DFT results

V6IrSi in P-4m2, (100) surface by r2SCAN meta-GGA → surface energy 2.86 J/m²
rhombohedral Al2C3N6(10-10) in R-3c, #167 by r2SCAN meta-GGA → surface energy 0.66 J/m²
rhombohedral SnInNaP2(0001) in R3m, #160 by r2SCAN+rVV10 (remark: may be polar) → surface energy 0.62 J/m²
trigonal Be3FeMo2Ta6(01-14) in P-3m1, #164 by r2SCAN meta-GGA → surface energy 2.60 J/m²
NaGa2As2 in R-3m, (10-11) surface by r2SCAN meta-GGA → surface energy 0.27 J/m²
orthorhombic PdSrO3(011) in Pnma, #62 by r2SCAN+rVV10 (remark: may be polar) → surface energy 1.68 J/m²
tetragonal Mn4CaO5(121) in I-4, #82 by r2SCAN+U (remark: may be polar) → surface energy 1.28 J/m²
tetragonal silicon dioxide(110) in P-4, #81 by DFT (PBEsol) (remark: may be polar) → surface energy 1.31 J/m²; vs observed: SiO2 (phase not stated): mean surface energy 0.3 J/m²
orthorhombic SnZnF4(010) in Pnna, #52 by r2SCAN meta-GGA → surface energy 0.12 J/m²
orthorhombic AuScLi(011) in Cmcm, #63 by r2SCAN+rVV10 → surface energy 1.26 J/m²
rhombohedral InScO3(11-20) in R3c, #161 by r2SCAN meta-GGA → surface energy 1.56 J/m²
monoclinic TiFeGdPbO6(001) in Pc, #7 by r2SCAN meta-GGA → surface energy 1.03 J/m²
monoclinic Nb2Ti(210) in P2_1/m, #11 by r2SCAN+rVV10 → surface energy 2.53 J/m²
orthorhombic Rh2Si(001) in Pnma, #62 by r2SCAN meta-GGA → surface energy 2.25 J/m²
tetragonal TiAlSbO6(100) in P4_2nm, #102 by r2SCAN meta-GGA → surface energy 1.28 J/m²
HfZr2N4 in Imma, (110) surface by r2SCAN meta-GGA (remark: may be polar) → surface energy 2.19 J/m²
Ag2TaNbO6 in R3, (11-23) surface by r2SCAN meta-GGA (remark: may be polar) → surface energy 1.08 J/m²
trigonal MgSi9C9(11-20) in P3m1, #156 by DFT (PBEsol) → surface energy 3.01 J/m²
trigonal ScAgSe2(01-13) in P3m1, #156 by r2SCAN meta-GGA (remark: perhaps lowered by a distortion) → surface energy 0.44 J/m²
monoclinic Bi2AlCs3(111) in P2_1/c, #14 by r2SCAN+rVV10 → surface energy 0.27 J/m²
Cu2O in Pn-3m, (221) surface by r2SCAN meta-GGA → surface energy 0.86 J/m²
rhombohedral cesium hexabromotantalate(V) in R-3, #148, (0001) surface plane by r2SCAN+rVV10 → surface energy 0.22 J/m²
monoclinic TiZnDy6O12(021) in Cm, #8 by r2SCAN meta-GGA → surface energy 1.25 J/m²
SiAs12O20 in I-4, (001) surface by r2SCAN meta-GGA (remark: may be polar) → surface energy 0.48 J/m²